Computed values

bare amorphous InGaZnO4, surface Ga atom (bonded to 4 O, and to N of the adsorbate; 1.7 Å below the adsorbate-free surface's top heavy atom) beside intact adsorbed HfCp(NMe2)3, coverage 0.86 per nm² by HSE06 ΔSCF on r2SCAN+rVV10 geometries (remark: its lab check passed, but had no case like this; one small patch, and a learned potential made the glass) → Ga 2p3/2 relative binding energy (substrate line set to zero) -0.19 eV